Simulation summary

Crystal & Space group & Case & Theory & Conduction-electron plasma energy [eV] \\
\hline
NiHoO$_3$ & Pnma & - & r²SCAN, from the optical spectrum & 2.35 \\
spinel Ir$_2$CuS$_4$ & - & wavelength: 633, thickness: 10 & r²SCAN+rVV10, from the optical spectrum & 2.29 \\
Ti$_5$HfN$_5$ & Cm & wavelength: 496, thickness: 10 & r²SCAN, from the optical spectrum & 3.32 \\
Zn$_2$Ni$_5$Si & I4/mmm & - & r²SCAN, from the optical spectrum & 4.78 \\
B2 CoFe & Pm$\bar{3}$m & - & r²SCAN, from the optical spectrum & 7.16 \\
Fe$_3$P & Fm$\bar{3}$m & - & r²SCAN, from the optical spectrum & 6.10 \\
tetragonal CuZr$_2$ & - & - & r²SCAN, from the optical spectrum & 3.89 \\